With DFT-r2SCAN, we obtain for Ba₃Bi₂V₃O₁₄ [P1̄] a density of 5.53 g/cm³, an energy above competing phases of 49 meV/atom and a cohesive energy of 5.47 eV/atom.
Calculations on KGdThTe₆ [Amm2] with r2SCAN+rVV10 yield a density of 6.15 g/cm³, an energy above competing phases of 37 meV/atom and a cohesive energy of 4.17 eV/atom.
Calculations on ordered MgTe₀.₇₅Se₀.₂₅ [P4̄3m] with r2SCAN+rVV10 yield a density of 3.70 g/cm³, an energy above competing phases of 20 meV/atom and a cohesive energy of 3.30 eV/atom.
Calculations on Fe₂₁Al₂B₆ [Fm3̄m] with DFT-r2SCAN yield a density of 7.05 g/cm³, an energy above competing phases of 44 meV/atom, a cohesive energy of 5.07 eV/atom and a states at Fermi level of 0.60 per eV per atom.